Computed values

PBEsol gives trigonal Ba₆RhSb₂ (space group P31m) an a-axis lattice constant of 8.908 angstrom and a unit-cell parameter c of 4.817 angstrom.

PBEsol gives a neutral Sr self-interstitial in trigonal SrNiTeO₆ (space group P312) (27-atom supercell) a maximum change in position of a host atom of 0.456 angstrom.

r²SCAN predicts that an ultrathin sheet of orthorhombic TiS₅ (space group Cmcm) (1 monolayer) (remark: doubtful: it includes the strain energy of another functional's geometry) has an enthalpy of formation of -0.67 eV per atom.

SCAN predicts that La on the Yb site in orthorhombic ytterbium(II) bromide (YbBr₂) (space group Pbcn) (1-in-8 replacement) (remark: doubtful: it includes the strain energy of another functional's geometry) has a substitutional energy of 2.10 eV.

PET-MAD-S 1.6 (machine-learned potential) gives monoclinic Pb₂STe (space group C2/m) a volume of 30.7 Å³/atom.

PBEsol gives ScCr2Te4 (space group C2/m) a calculated bandgap of 0.00 eV.

r2SCAN+SOC predicts that Sb substituting for Ge in GeSi4 (space group I41/a) (1 in 8) has a substitutional energy of 1.06 eV.

r2SCAN+SOC gives tetragonal Sr₂Ir₃CuGa₄ (space group P4̄m2) a density of states within about 0.4 eV of the Fermi energy of 0.444 states/eV per atom.

HSE06 predicts that a neutral Sn vacancy (site 1 of 4) in a sheet of MgSn4ZnO6 (36-atom cell) has a calculated maximum gap around the Fermi energy of 1.608 eV, a calculated energy of the lowest unoccupied state relative to the highest occupied state of 1.532 eV and a net spin magnetization integrated over the cell of 2 μB.

r²SCAN predicts that Pb substituting for Ga (site 2 of 2) in Ga2Al3BAs6 (space group Pm) (1 in 4) has an a-axis lattice constant of 6.860 angstrom, a lattice constant b of 3.963 angstrom, a unit-cell parameter c of 9.720 angstrom, a mean dopant–neighbour distance over the 4 closest atoms of 2.691 angstrom and a ΔV/V (per-atom volumes) of 3.677 %.

r2SCAN+rVV10 predicts that Rb2NiCl5 (space group I4mm) has a net magnetization of 0.12 Bohr magnetons per atom.

HSE06 gives tetragonal Zr₄CuNi (space group I422) a density of states within about 0.4 eV of the Fermi energy of 0.830 states/eV per atom.